Calculated properties

Within PBEsol, the Ca-Pd compound Ca₃Pd₂ (Immm, no. 71) (remark: without LO-TO splitting) is found to have a highest Γ-point phonon frequency of 212 cm^-1.
the sodium thallium niobium oxide Na₂TlNbO₄ (I4̄2m, no. 121) (-1% biaxial strain in the (001) plane) was studied in r2SCAN, where its V/N equals 16 Å³ per atom.
InSTe (Cmcm, no. 63) (at 1.5 GPa) was studied in HISS, where its lowest optical-branch frequency at the BZ center (negative for an imaginary mode) equals -76.78 cm^-1.
the beryllium mercury telluride Be₃HgTe₄ (P4̄3m, no. 215) was studied in LDA (remark: without LO-TO splitting), where its highest Γ-point phonon frequency equals 484 cm^-1.
monoclinic aluminum niobate was studied in HSE06+BSE, where its binding energy Eb of the lowest-energy direct exciton equals 1.082 eV, its lowest dipole-allowed exciton energy equals 4.440 eV and its BSE refractive index at 589 nm equals 2.083.
the strontium rhodium iridium germanide SrRhIrGe₂ (I4̄m2, no. 119) was studied in r2SCAN, where its formation enthalpy equals -0.8 eV/atom.
the Re-Fe compound ReFe₄ (I4/mmm, no. 139) was studied in PET-OMat-S (machine-learned potential) (remark: without LO-TO splitting), where its highest Γ-point phonon frequency equals 297 cm^-1.
Within r2SCAN, InO₃Sb (R3c, no. 161) (remark: doubtful) is found to have a maximum zone-centre vibrational frequency of the computational cell of 721.5 cm^-1.
LaO₂ScTe (I4mm, no. 107) was studied in PBEsol, where its electron effective mass m* equals 1.39 m_e.
As₂B₃InSb₂ (P4̄m2, no. 115) was studied in PET-MAD-S 1.6 (machine-learned potential), where its V/N equals 19 Å³ per atom.
the cesium lithium arsenide CsLi₂As (R3̄m, no. 166) was studied in PBEsol, where its formation enthalpy equals -0.6 eV/atom.
the Ti-V-Pd compound Ti₂VPd (P4₂/mmc, no. 131) was studied in OFR2, where its theoretical band gap equals 0.0 eV.